At the DFT (r2SCAN) level, ZrIn2 (I41/amd) shows a density of 8.02 g/cm³, an energy above competing phases of -13 meV/atom, a cohesive energy of 3.90 eV/atom and a states at Fermi level of 0.32 per eV per atom.

At the hybrid DFT (HSE06) level, LaSm(BO3)2 (R-3) shows a density of 5.06 g/cm³ and an energy above competing phases of 49 meV/atom.

According to DFT (r2SCAN), ScAl7As (P4/nmm) (no spin) has a density of 3.25 g/cm³, a cohesive energy of 3.82 eV/atom and a states at Fermi level of 0.291 per eV per atom.

At the r²SCAN+rVV10 level, F30 Hf5 O2 Tl10 (P-1, #2) shows a density of 7.60 g/cm³ and a cohesive energy of 4.84 eV/atom.

According to r²SCAN+U, Cr1 O7 Sb1 Tm2 (Imma, #74) has a density of 8.06 g/cm³ and an energy above competing phases of -1 meV/atom.

At the DFT (r2SCAN) level, Cu3 Na1 Re6 S8 Te3 (R-3c, #167) shows a density of 6.60 g/cm³ and a cohesive energy of 4.66 eV/atom.

At the DFT (r2SCAN) level, Mg2 N7 Ti5 (C2/m, #12) shows a density of 4.80 g/cm³, an energy above competing phases of 0 meV/atom, a cohesive energy of 6.05 eV/atom and a states at Fermi level of 0.25 per eV per atom.

According to DFT (r2SCAN), Ag1 As3 Si2 (Cc, #9) has a density of 4.84 g/cm³ and a cohesive energy of 3.49 eV/atom.

According to DFT (r2SCAN), Ge1 Mn4 N8 Zn3 (R3m, #160) has a density of 5.55 g/cm³, an energy above competing phases of 134 meV/atom, a cohesive energy of 3.97 eV/atom and a states at Fermi level of 0.20 per eV per atom.

According to DFT (r2SCAN), Fe1 O6 W2 (Immm, #71) has a density of 8.18 g/cm³, an energy above competing phases of 123 meV/atom, a cohesive energy of 6.14 eV/atom and a states at Fermi level of 0.47 per eV per atom.

According to DFT (r2SCAN), CaCo4 (I4/mmm) has a density of 6.16 g/cm³, an energy above competing phases of 165 meV/atom, a cohesive energy of 4.01 eV/atom and a states at Fermi level of 0.69 per eV per atom.

According to DFT (r2SCAN), Co1 Mo1 N2 (P63/mmc, #194) has a density of 7.96 g/cm³, an energy above competing phases of -24 meV/atom and a cohesive energy of 5.34 eV/atom.

According to DFT (r2SCAN), Be3 Ca1 O7 Te1 (P63mc, #186) has a density of 4.46 g/cm³, an energy above competing phases of 124 meV/atom and a cohesive energy of 5.32 eV/atom.

According to r²SCAN+D4, Cl2 Ge2 Se1 (R3m, #160) has a density of 3.70 g/cm³ and an energy above competing phases of 105 meV/atom.

At the DFT (r2SCAN) level, MgSc5S6 (P-3m1) shows a density of 3.45 g/cm³, an energy above competing phases of 26 meV/atom, a cohesive energy of 5.32 eV/atom and a states at Fermi level of 0.50 per eV per atom.

At the DFT (r2SCAN) level, CaThSe2 (R-3m) shows a density of 6.91 g/cm³, an energy above competing phases of 81 meV/atom, a cohesive energy of 5.21 eV/atom and a states at Fermi level of 0.50 per eV per atom.